DFT results

carbon dangling bond (three silicon neighbors) with added fluorine near the interface between SiO2 and the (11-20) face of 4H-SiC, 0.9 Å into the 4H-SiC from interface 2
functional: HISS
remark: one site in one model; the site was built around H, so may be tight; a lower structure may be missing; the passivant doesn't stay bonded at the defect; the defect moves or rebonds away from this site; its depth differs with its charge; not checked against measurements
binding energy (positive if bound) relative to a free F atom (charge -1 before and after): 3.23 eV

an O vacancy with added F near the interface of amorphous SiO2 on amorphous InGaZnO4, 0.1 Å into the amorphous SiO2 from interface 2
functional: HSE06
remark: one site in one model; not checked against measurements
binding energy (positive if bound) relative to a free F atom (charge +1 before and after): 6.87 eV
binding energy (positive if bound) relative to a free F atom (charge 0 before and after): 4.81 eV
binding energy (positive if bound) relative to a free F atom (Fermi level at the CBM of amorphous InGaZnO4): 5.58 eV